We ran PBE0@PBE on the (010) surface of SnGeO4 in Cmmm (13.1 Å film) and found that its theoretical smallest direct gap is 3.307 eV.
We ran WC on WSTe in #186 and found that its theoretical smallest direct gap is 1.481 eV.
When CaCrO4 in I41/amd is calculated with WC, the theoretical smallest direct gap is 2.252 eV.
When MgCd2ZnS4 in Cm is calculated with HSE06@PBE, the theoretical smallest direct gap is 2.714 eV.